{"compound": "Ba2CuAsO", "space_group": "P21/m, monoclinic", "method": "r2SCAN+rVV10", "rms displacement at 298 K (Ba, a) [Å]": 0.097, "rms displacement at 298 K (Ba, b) [Å]": 0.099, "rms displacement at 298 K (Ba, c) [Å]": 0.098, "rms displacement at 298 K (Cu, a) [Å]": 0.101, "rms displacement at 298 K (Cu, b) [Å]": 0.098, "rms displacement at 298 K (Cu, c) [Å]": 0.104}
{"compound": "PtGeO4", "space_group": "C2/m, monoclinic", "method": "r2SCAN+rVV10", "rms displacement at 298 K (O, a) [Å]": 0.093, "rms displacement at 298 K (O, b) [Å]": 0.066, "rms displacement at 298 K (O, c) [Å]": 0.065}
{"compound": "Rb2SrP2O7", "space_group": "C2/c, monoclinic", "method": "r2SCAN", "rms displacement at 298 K (Rb, a) [Å]": 0.128, "rms displacement at 298 K (Rb, b) [Å]": 0.112, "rms displacement at 298 K (Rb, c) [Å]": 0.176, "rms displacement at 298 K (Sr, a) [Å]": 0.092, "rms displacement at 298 K (Sr, b) [Å]": 0.094, "rms displacement at 298 K (Sr, c) [Å]": 0.094}
{"compound": "YVF5", "space_group": "C2/c, monoclinic", "method": "r2SCAN+U", "rms displacement at 298 K (Y, a) [Å]": 0.072, "rms displacement at 298 K (Y, b) [Å]": 0.079, "rms displacement at 298 K (Y, c) [Å]": 0.079, "rms displacement at 298 K (V, a) [Å]": 0.074, "rms displacement at 298 K (V, b) [Å]": 0.077, "rms displacement at 298 K (V, c) [Å]": 0.079}